Compound, Space group, Functional, Calculated band gap [eV]
monoclinic C4Cl6Ge2O4Ru, No. 14, HSEsol, 4.34